r²SCAN+rVV10 run on In3SbS4 (space group P4/mmm) finished: cell volume per atom = 22.7 A^3/atom
r²SCAN run on Er₂CrFe₂Ge₅ (space group Ibam, #72) finished: cell volume per atom = 16.8 A^3/atom
r²SCAN run on BaSiBi2 (space group P21) finished: cell volume per atom = 34.4 A^3/atom
GGA-PBEsol run on Ba₃Nb₂Mo₂O₁₂ (space group I4̄2d, #122) finished: cell volume per atom = 13.4 A^3/atom